According to r2SCAN, orthorhombic Ga₃Cr₂Si (Cmmm, no. 65) has a site magnetic moment (max.) of 2.86 μ_B, a magnetisation μ0M of 0.00 T, a magnitude of the spin polarisation of the Fermi-level density of states of 0.00 % and an energetic preference for ferromagnetism over the lowest-lying alternative ordering of -145 meV per magnetic atom. According to r2SCAN+rVV10, rhombohedral Cr₄K₄Te₇Se (R3m, no. 160) (remark: the magnetic order is undecided) has a site magnetic moment (max.) of 3.20 μ_B, a magnetisation μ0M of 0.31 T and an energetic preference for ferromagnetism over the lowest-lying alternative ordering of 0.0 meV per magnetic atom. According to r2SCAN, TiTa2AgZnSn2Ge (Cm) (remark: the magnetic order is undecided) has a site magnetic moment (max.) of 0.94 μ_B, a magnetisation μ0M of 0.00 T and a magnitude of the spin polarisation of the Fermi-level density of states of 0.00 %. According to r2SCAN+rVV10, cubic Mn₃MgCu₂O₈ (P4₃32, no. 212) has a site magnetic moment (max.) of 2.62 μ_B, a magnetisation μ0M of 0.75 T and an energetic preference for ferromagnetism over the lowest-lying alternative ordering of 6 meV per magnetic atom. Experiment gives CuMg0.5Mn1.5O4 (alloy, spinel, Fd-3m) a saturation moment per atom of 0.546 μB (4.2 K, treated at 700 C in N2, cooled very slowly). At the r2SCAN+U level, cotunnite-type MnF₂ shows a site magnetic moment (max.) of 4.32 μ_B, a magnetisation μ0M of 0.00 T and an energetic preference for ferromagnetism over the lowest-lying alternative ordering of -11 meV per magnetic atom. Experimentally, MnF2 (rutile, P42/mnm) has an ordered moment of 5 μB (for Mn). At the r2SCAN level, orthorhombic Sn₂CrHf (Pmma, no. 51) shows a site magnetic moment (max.) of 2.62 μ_B, a magnetisation μ0M of 0.00 T, a magnitude of the spin polarisation of the Fermi-level density of states of 0.00 % and an energetic preference for ferromagnetism over the lowest-lying alternative ordering of -253 meV per magnetic atom. According to r2SCAN, monoclinic RuTi₄Ge (P2₁/m, no. 11) has a site magnetic moment (max.) of 0.89 μ_B, a magnetisation μ0M of 0.00 T, a magnitude of the spin polarisation of the Fermi-level density of states of 0.00 % and an energetic preference for ferromagnetism over the lowest-lying alternative ordering of -18 meV per magnetic atom. At the r2SCAN+U level, cubic CoO₂ (Ia3̄, no. 206) shows a site magnetic moment (max.) of 2.79 μ_B, a magnetisation μ0M of 0.00 T and an energetic preference for ferromagnetism over the lowest-lying alternative ordering of -658.5 meV per magnetic atom. According to r2SCAN+U, CuZnMnGaO4 (I-4) (remark: the magnetic order is undecided) has a site magnetic moment (max.) of 4.05 μ_B and an energetic preference for ferromagnetism over the lowest-lying alternative ordering of -0.4 meV per magnetic atom. At the r2SCAN+U level, MnZrO3 (Ibca) shows a site magnetic moment (max.) of 4.20 μ_B, a magnetisation μ0M of 0.00 T and an energetic preference for ferromagnetism over the lowest-lying alternative ordering of -12 meV per magnetic atom. According to r2SCAN, cubic Pd₆CoSr₂ (Fm3̄m, no. 225) (remark: the magnetic order is undecided) has a site magnetic moment (max.) of 2.35 μ_B, a magnetisation μ0M of 0.00 T, a magnitude of the spin polarisation of the Fermi-level density of states of 0.00 % and an energetic preference for ferromagnetism over the lowest-lying alternative ordering of -2 meV per magnetic atom. At the r2SCAN+U+rVV10 level, orthorhombic Ta₂CoO₇ (C222, no. 21) shows a site magnetic moment (max.) of 0.89 μ_B, a magnetisation μ0M of 0.00 T and an energetic preference for ferromagnetism over the lowest-lying alternative ordering of -4 meV per magnetic atom. According to r2SCAN+U, triclinic CoMgB₂O₅ (P1̄, no. 2) (remark: the magnetic order is undecided) has a site magnetic moment (max.) of 2.62 μ_B and an energetic preference for ferromagnetism over the lowest-lying alternative ordering of -0.5 meV per magnetic atom. According to r2SCAN+U, hexagonal Rh₄Ga₂FeCu₅O₁₃ (P6̄m2, no. 187) (remark: the magnetic order is undecided) has a site magnetic moment (max.) of 3.58 μ_B and a magnetisation μ0M of 0.00 T. At the r2SCAN level, tetragonal Fe₂Zr₂Mg (P4/mbm, no. 127) shows a site magnetic moment (max.) of 2.43 μ_B, a magnetisation μ0M of 0.44 T, a magnitude of the spin polarisation of the Fermi-level density of states of 2 % and an energetic preference for ferromagnetism over the lowest-lying alternative ordering of 41 meV per magnetic atom. At the r2SCAN level, trigonal AlTiSc₂ (P3m1, no. 156) (remark: the magnetic order is undecided) shows a site magnetic moment (max.) of 0.97 μ_B, a magnetisation μ0M of 0.09 T and a magnitude of the spin polarisation of the Fermi-level density of states of 36 %.